DFT results

Cs<sub>2</sub>GaIBr<sub>6</sub> (I-42m) | a learned potential, harmonic, on a structure that the potential relaxed and DFT didn't | wavenumber of the lowest-lying q = 0 optical phonon computed with an ML potential (negative for an unstable mode) 3 cm-1 | ML-potential frequency of the top Gamma-point phonon excluding the LO shift 287 cm-1 | phonon ω<sub>min</sub> over cell-doubling q (ML potential, < 0 if imaginary) -16 cm-1 | frequency of the most unstable phonon mode with a machine-learned interatomic potential (negative, or 0 if all modes are stable) -16 cm-1 | maximum phonon frequency (machine-learning potential) 298 cm-1
SrIr<sub>2</sub>As<sub>2</sub> (I4/mmm) | PET-MAD, harmonic (on a structure that the potential relaxed and DFT didn't) | wavenumber of the lowest-lying q = 0 optical phonon computed with an ML potential (negative for an unstable mode) 85 cm-1 | ML-potential frequency of the top Gamma-point phonon excluding the LO shift 255 cm-1 | phonon ω<sub>min</sub> over cell-doubling q (ML potential, < 0 if imaginary) -21 cm-1 | frequency of the most unstable phonon mode with a machine-learned interatomic potential (negative, or 0 if all modes are stable) -21 cm-1 | maximum phonon frequency (machine-learning potential) 255 cm-1
ZrMoGe (I4/mmm), element: Mo | a learned potential, harmonic, on a structure that the potential relaxed and DFT didn't | wavenumber of the lowest-lying q = 0 optical phonon computed with an ML potential (negative for an unstable mode) 118 cm-1 | ML-potential frequency of the top Gamma-point phonon excluding the LO shift 268 cm-1 | phonon ω<sub>min</sub> over cell-doubling q (ML potential, < 0 if imaginary) -85 cm-1 | frequency of the most unstable phonon mode with a machine-learned interatomic potential (negative, or 0 if all modes are stable) -85 cm-1 | maximum phonon frequency (machine-learning potential) 291 cm-1
LaRe<sub>4</sub>Ge<sub>2</sub> (Cmmm), element: Ge | a learned potential, harmonic, on a structure that the potential relaxed and DFT didn't | wavenumber of the lowest-lying q = 0 optical phonon computed with an ML potential (negative for an unstable mode) 109 cm-1 | ML-potential frequency of the top Gamma-point phonon excluding the LO shift 250 cm-1 | phonon ω<sub>min</sub> over cell-doubling q (ML potential, < 0 if imaginary) 50 cm-1 | frequency of the most unstable phonon mode with a machine-learned interatomic potential (negative, or 0 if all modes are stable) 0 cm-1 | maximum phonon frequency (machine-learning potential) 273 cm-1 | first moment of the normalised phonon DOS from a machine-learned potential 161 cm-1
MgZr (Pm-3m) | a learned potential, harmonic, on a structure that the potential relaxed and DFT didn't | wavenumber of the lowest-lying q = 0 optical phonon computed with an ML potential (negative for an unstable mode) 268 cm-1 | ML-potential frequency of the top Gamma-point phonon excluding the LO shift 268 cm-1 | phonon ω<sub>min</sub> over cell-doubling q (ML potential, < 0 if imaginary) 80 cm-1 | frequency of the most unstable phonon mode with a machine-learned interatomic potential (negative, or 0 if all modes are stable) 0 cm-1 | maximum phonon frequency (machine-learning potential) 287 cm-1 | first moment of the normalised phonon DOS from a machine-learned potential 186 cm-1
LiVMo3O12 (R3) | a learned potential, harmonic, on a structure that the potential relaxed and DFT didn't | wavenumber of the lowest-lying q = 0 optical phonon computed with an ML potential (negative for an unstable mode) 59 cm-1 | ML-potential frequency of the top Gamma-point phonon excluding the LO shift 989 cm-1 | phonon ω<sub>min</sub> over cell-doubling q (ML potential, < 0 if imaginary) -42 cm-1 | frequency of the most unstable phonon mode with a machine-learned interatomic potential (negative, or 0 if all modes are stable) -42 cm-1 | maximum phonon frequency (machine-learning potential) 990 cm-1
silver bismuth telluride (AgBiTe<sub>2</sub>) (R-3m), element: Ag | PET-OMAD, harmonic (on a structure that the potential relaxed and DFT didn't) | wavenumber of the lowest-lying q = 0 optical phonon computed with an ML potential (negative for an unstable mode) 65 cm-1 | ML-potential frequency of the top Gamma-point phonon excluding the LO shift 117 cm-1 | phonon ω<sub>min</sub> over cell-doubling q (ML potential, < 0 if imaginary) 22 cm-1 | frequency of the most unstable phonon mode with a machine-learned interatomic potential (negative, or 0 if all modes are stable) 0 cm-1 | maximum phonon frequency (machine-learning potential) 130 cm-1 | first moment of the normalised phonon DOS from a machine-learned potential 75 cm-1
LiCd2BrCl4 (R3m) | a learned potential, harmonic, on a structure that the potential relaxed and DFT didn't | wavenumber of the lowest-lying q = 0 optical phonon computed with an ML potential (negative for an unstable mode) 18 cm-1 | ML-potential frequency of the top Gamma-point phonon excluding the LO shift 457 cm-1 | phonon ω<sub>min</sub> over cell-doubling q (ML potential, < 0 if imaginary) 9 cm-1 | frequency of the most unstable phonon mode with a machine-learned interatomic potential (negative, or 0 if all modes are stable) 0 cm-1 | maximum phonon frequency (machine-learning potential) 525 cm-1 | first moment of the normalised phonon DOS from a machine-learned potential 160 cm-1
ZrTiTe<sub>4</sub> (P-3m1) | PET-MAD, harmonic (on a structure that the potential relaxed and DFT didn't) | wavenumber of the lowest-lying q = 0 optical phonon computed with an ML potential (negative for an unstable mode) 20 cm-1 | ML-potential frequency of the top Gamma-point phonon excluding the LO shift 254 cm-1 | phonon ω<sub>min</sub> over cell-doubling q (ML potential, < 0 if imaginary) 13 cm-1 | frequency of the most unstable phonon mode with a machine-learned interatomic potential (negative, or 0 if all modes are stable) 0 cm-1 | maximum phonon frequency (machine-learning potential) 254 cm-1 | first moment of the normalised phonon DOS from a machine-learned potential 114 cm-1
TaNbN2Cl2 (Pmmn) | PET-MAD, harmonic (on a structure that the potential relaxed and DFT didn't) | wavenumber of the lowest-lying q = 0 optical phonon computed with an ML potential (negative for an unstable mode) 17 cm-1 | ML-potential frequency of the top Gamma-point phonon excluding the LO shift 627 cm-1 | phonon ω<sub>min</sub> over cell-doubling q (ML potential, < 0 if imaginary) -219 cm-1 | frequency of the most unstable phonon mode with a machine-learned interatomic potential (negative, or 0 if all modes are stable) -219 cm-1 | maximum phonon frequency (machine-learning potential) 657 cm-1
Zr<sub>8</sub>Ti<sub>2</sub>Sb<sub>7</sub> (P-31m) | a learned potential, harmonic, on a structure that the potential relaxed and DFT didn't | wavenumber of the lowest-lying q = 0 optical phonon computed with an ML potential (negative for an unstable mode) 74 cm-1 | ML-potential frequency of the top Gamma-point phonon excluding the LO shift 266 cm-1 | phonon ω<sub>min</sub> over cell-doubling q (ML potential, < 0 if imaginary) 48 cm-1 | frequency of the most unstable phonon mode with a machine-learned interatomic potential (negative, or 0 if all modes are stable) 0 cm-1 | maximum phonon frequency (machine-learning potential) 266 cm-1 | first moment of the normalised phonon DOS from a machine-learned potential 158 cm-1
CaIn2Te4 (I-4), element: In | PET-OMAD, harmonic (on a structure that the potential relaxed and DFT didn't) | wavenumber of the lowest-lying q = 0 optical phonon computed with an ML potential (negative for an unstable mode) 48 cm-1 | ML-potential frequency of the top Gamma-point phonon excluding the LO shift 180 cm-1 | phonon ω<sub>min</sub> over cell-doubling q (ML potential, < 0 if imaginary) -43 cm-1 | frequency of the most unstable phonon mode with a machine-learned interatomic potential (negative, or 0 if all modes are stable) -43 cm-1 | maximum phonon frequency (machine-learning potential) 191 cm-1
PtO2 (P-3m1) | PET-MAD, harmonic (on a structure that the potential relaxed and DFT didn't) | wavenumber of the lowest-lying q = 0 optical phonon computed with an ML potential (negative for an unstable mode) 491 cm-1 | ML-potential frequency of the top Gamma-point phonon excluding the LO shift 558 cm-1 | phonon ω<sub>min</sub> over cell-doubling q (ML potential, < 0 if imaginary) 20 cm-1 | frequency of the most unstable phonon mode with a machine-learned interatomic potential (negative, or 0 if all modes are stable) 0 cm-1 | maximum phonon frequency (machine-learning potential) 613 cm-1 | first moment of the normalised phonon DOS from a machine-learned potential 409 cm-1; vs measured: PtO2 (α, P-3m1): highest zone-centre phonon 560 cm⁻¹ (Eg, highest of Raman-active modes only, Raman scattering)
Sr<sub>3</sub>CdZn<sub>5</sub>O<sub>9</sub> (Cc) | a learned potential, harmonic, on a structure that the potential relaxed and DFT didn't | wavenumber of the lowest-lying q = 0 optical phonon computed with an ML potential (negative for an unstable mode) 20 cm-1 | ML-potential frequency of the top Gamma-point phonon excluding the LO shift 594 cm-1 | phonon ω<sub>min</sub> over cell-doubling q (ML potential, < 0 if imaginary) 20 cm-1 | frequency of the most unstable phonon mode with a machine-learned interatomic potential (negative, or 0 if all modes are stable) 0 cm-1 | maximum phonon frequency (machine-learning potential) 604 cm-1 | first moment of the normalised phonon DOS from a machine-learned potential 290 cm-1
BaSnCl4 (Amm2) | a learned potential, harmonic, on a structure that the potential relaxed and DFT didn't | wavenumber of the lowest-lying q = 0 optical phonon computed with an ML potential (negative for an unstable mode) 56 cm-1 | ML-potential frequency of the top Gamma-point phonon excluding the LO shift 218 cm-1 | phonon ω<sub>min</sub> over cell-doubling q (ML potential, < 0 if imaginary) 29 cm-1 | frequency of the most unstable phonon mode with a machine-learned interatomic potential (negative, or 0 if all modes are stable) 0 cm-1 | maximum phonon frequency (machine-learning potential) 240 cm-1 | first moment of the normalised phonon DOS from a machine-learned potential 123 cm-1
BaHg<sub>2</sub>Tl<sub>2</sub> (I4/mmm), element: Ba | PET-MAD, harmonic (on a structure that the potential relaxed and DFT didn't) | wavenumber of the lowest-lying q = 0 optical phonon computed with an ML potential (negative for an unstable mode) 21 cm-1 | ML-potential frequency of the top Gamma-point phonon excluding the LO shift 106 cm-1 | phonon ω<sub>min</sub> over cell-doubling q (ML potential, < 0 if imaginary) 9 cm-1 | frequency of the most unstable phonon mode with a machine-learned interatomic potential (negative, or 0 if all modes are stable) 0 cm-1 | maximum phonon frequency (machine-learning potential) 114 cm-1 | first moment of the normalised phonon DOS from a machine-learned potential 55 cm-1